Computed values

Q: What does HSE06 hybrid DFT give for a (11-20) film of RbNaTlBi (about 11 Å thick (on the ordered crystal's own axes), with Li for the outermost Na)?
A: The EA is 2.21 eV.

Task: estimate the r2SCAN+D3(BJ)-ATM+SOC result for an ordered Ba<sub>0.5</sub>Sr<sub>0.25</sub>Ca<sub>0.25</sub>(110) slab (#99) (thickness t = 10.1 Å).
Answer: work function 2.46 eV

Q: What does r2SCAN meta-GGA give for Li substituting for Na in KNaTa2O6 (Fm-3m) (1 in 4)?
A: The lattice constant a is 7.939 angstrom, the average nearest-neighbor distance at the 12-coordinate dopant site is 2.719 angstrom and the change in average atomic volume is 0.116 %.

Task: estimate the HSE06 hybrid DFT result for a neutral Te monovacancy (site 5 of 5) in ordered Cd<sub>0.4</sub>Zn<sub>0.6</sub>Te (#8) (30-atom host supercell, chemical potentials taken from the elemental phases).
Answer: E<sub>f</sub> 2.78 eV